{"formula": "niobium disulfide", "sg": "P6_3/mmc", "xc": "r²SCAN+D3(BJ)", "volume [Å³ per atom]": 19.1}
{"formula": "A7 P", "sg": "R-3m", "xc": "GGA-PBEsol", "density [g/cm³]": 3.406, "mean distance to the nearest neighbour [Å]": 2.308, "lattice constant a [Å]": 3.441, "lattice constant c [Å]": 8.838, "mean distance from the P site to its 6 nearest neighbours [Å]": 2.485, "observed": "P (molecular P4): density = 1.82 g/cm³"}
{"formula": "K5AuO2Te", "sg": "P4/mmm", "xc": "r²SCAN", "remark": "without LO-TO splitting", "highest zone-center phonon frequency [cm⁻¹]": 596}
{"formula": "Al6NP5", "sg": "Pmm2", "xc": "r²SCAN", "lowest optical phonon at the zone centre (negative if imaginary) [cm⁻¹]": 102.2, "mean lattice thermal conductivity at 300 K [W/(m K)]": 23.08, "mean lattice thermal conductivity at 300 K with a single isotope of each element [W/(m K)]": 23.08}
{"formula": "sodium cadmium phosphate", "sg": "I-4", "case": "-3% (100) biaxial strain", "xc": "HLE16", "mean electronic relative permittivity": 2.178, "long-wavelength refractive index (mean over directions)": 1.476}
{"formula": "YNbS4", "sg": "P2/c", "xc": "HSE", "formation energy [eV per atom]": -1.48}
{"formula": "MgGe2O5", "sg": "Cmcm", "xc": "TM", "remark": "doubtful: the cell isn't fully relaxed", "volume [Å³ per atom]": 10.7}
{"formula": "K2ScTlI6", "sg": "R3", "xc": "HISS", "computed smallest direct gap [eV]": 3.814}
{"formula": "SnSi2", "sg": "I-4m2", "case": "+1% (001) biaxial strain", "xc": "r²SCAN", "energy relative to the unstrained cell [meV/atom]": 1.980, "mean in-plane stress, positive in tension [GPa]": 1.269}
{"formula": "RbKBr2F2", "sg": "Cmcm", "case": "-1.5% (100) biaxial strain", "xc": "r²SCAN", "remark": "without LO-TO splitting", "highest zone-center phonon frequency [cm⁻¹]": 309}
{"formula": "Ag2GeTe3", "sg": "Cmc21", "xc": "HSE", "computed band gap [eV]": 0.69, "observed": "Ag2GeTe3 (phase not stated): band gap = 0.25 eV (thermal gap, transport)"}
{"formula": "L1₂-ordered Pt3Ag", "case": "+1.6% axial strain in the [001] direction", "xc": "rVV10", "density of states within about 0.2 eV of the Fermi level [states/eV per atom]": 1.003, "mean Fermi velocity [10⁵ m/s]": 3.928, "energy relative to the unstrained cell [meV/atom]": 1.271, "uniaxial stress, positive in tension [GPa]": 1.547}
{"formula": "Sr6AlFeO2", "sg": "Fm-3m", "case": "-1% uniaxial strain along [111]", "xc": "HSE", "largest spin moment on one atom [μB]": 2.964}
{"formula": "SnSiO4", "sg": "I-4", "case": "-3.6% axial strain in the [100] direction", "xc": "N12", "volume [Å³ per atom]": 18.1}
{"formula": "Sc6AsP2S3", "sg": "C2/m", "xc": "r²SCAN", "volume [Å³ per atom]": 18.6}
{"formula": "ScInGaAl", "sg": "Pmmm", "xc": "HSE", "elastic Debye temperature [K]": 334.3}
{"formula": "CaZn4Se4Te", "sg": "Imm2", "case": "+3% shear deformation between [100] and [010]", "xc": "r²SCAN", "lowest optical phonon at the zone centre (negative if imaginary) [cm⁻¹]": 26.20, "mean electronic relative permittivity": 6.111, "long-wavelength refractive index (mean over directions)": 2.472}
{"formula": "Sc4TiVPt6", "sg": "C2/m", "xc": "GGA-PBEsol", "remark": "without LO-TO splitting", "highest zone-center phonon frequency [cm⁻¹]": 293}
{"formula": "Mg2SeTe", "sg": "P3m1", "case": "-0.5% biaxial strain in the (0001) plane", "xc": "GGA-PBEsol", "energy relative to the unstrained cell [meV/atom]": 0.309, "mean in-plane stress, positive in tension [GPa]": -0.328}
{"formula": "AlCu", "sg": "P6/mmm", "case": "-1.2% axial strain in the [1-100] direction", "xc": "SevenNet-0 (machine-learned potential)", "energy relative to the unstrained cell [meV/atom]": 0.687, "uniaxial stress, positive in tension [GPa]": -1.191}
{"formula": "CsRbCaF4", "sg": "I4mm", "xc": "GGA-PBEsol", "volume [Å³ per atom]": 20.2}
{"formula": "gallium vanadate", "sg": "I-4", "case": "at 2 GPa", "xc": "GAM", "remark": "without LO-TO splitting", "highest zone-center phonon frequency [cm⁻¹]": 889}
{"formula": "In3GaSbAs3", "sg": "Amm2", "xc": "HSE12", "computed band gap [eV]": 0.69}
{"formula": "LiScNiSi", "sg": "F-43m", "case": "+2.4% (001) biaxial strain", "xc": "BLYP", "remark": "doubtful: the differences between the cells may be largely numerical noise or rounding", "lowest optical phonon at the zone centre (negative if imaginary) [cm⁻¹]": 165.0}